DFT results

Crystal & Space group & Case & Functional & Remark & Ionization energy [eV] \\
\hline
(11$\bar{2}$0)-oriented KGeVCl$_{6}$ surface & P312 & 6.5-Å-thick slab & r2SCAN+rVV10 & - & 6.1 \\
(100)-oriented Ca$_{2}$ZnNAs surface & P2$_{1}$/m & 6.3-Å-thick slab & SOGGA & - & 2.3 \\
(110)-oriented NaLi$_{2}$Sb surface & Fm$\bar{3}$m & 12.0-Å-thick slab & PBEsol & - & 3.7 \\
Bi$_{4}$Sb$_{2}$Se$_{4}$Te$_{5}$ & Cm & 2D slab, 1L & r2SCAN+rVV10 & doubtful & 5.4 \\
Mn$_{2}$NiO$_{8}$ & P$\bar{3}$ & 2D slab, 3L & r2SCAN+rVV10 & - & 8.1 \\
KHgSe & - & slab model of the (001) surface, around 7 Å in thickness, indices relative to the ordered structure's axes & HSE06@PBE & - & 3.6 \\
(010)-oriented Al$_{5}$As$_{3}$Sb$_{2}$ surface & Cm & 4.2-Å-thick slab & PBEsol & - & 5.4 \\
(001)-oriented Fr$_{5}$HF$_{4}$ surface & I4/m & 9.2-Å-thick slab & HSE06 & - & 3.8 \\
CsKPdH2 & I4mm & (110) surface, 9.0 Å film & r2SCAN & - & 3.0 \\
Rb4GaI5 & I4 & (100) surface, 11.2 Å film & HSE06 & - & 5.4 \\
RbNa2Bi & Fm-3m & (110) surface, 8.5 Å film & r2SCAN & - & 3.1 \\
Sr2MnO3Cl & P4/nmm & (100) surface, 7.7 Å film & HSE06 & - & 4.8 \\
(11$\bar{2}$0)-oriented Y$_{2}$Cu$_{2}$GeSn surface & P3m1 & 4.4-Å-thick slab & BEEF-vdW & - & 3.7 \\
(10-10) beta-Na₂ThF₆ surface & - & 5.2 Å film & r2SCAN+SOC & - & 7.9 \\
Rb4IrO4 & I4/m & (100) surface, 12.2 Å film & PBEsol & not the ground state & 1.5 \\
(11$\bar{2}$0)-oriented NaLiBe$_{2}$As$_{2}$ surface & P$\bar{3}$m1 & 3.8-Å-thick slab & PBEsol & - & 4.1 \\